Computed values

1. orthorhombic W<sub>2</sub>Ag (Fmmm, orthorhombic), (010) slab, slab thickness = 8.9 Å: DFT-PBE surface energy 2.02 J/m²
2. trigonal Ga<sub>2</sub>CO (P3m1, trigonal), (11-20) slab, slab thickness = 8.3 Å: DFT (r2SCAN) (remark: doubtful: it includes the strain energy of another functional's geometry) surface energy 1.17 J/m²
3. KNaF2 (R-3m), (11-20) surface, 8.7 Å film: DFT-PBE (remark: doubtful: it includes the strain energy of another functional's geometry) surface energy 0.39 J/m²
4. orthorhombic CsPbBr3 (Pnma), (010) surface, 9.1 Å film: SevenNet-0+D3(BJ) (machine-learned potential) surface energy 0.25 J/m²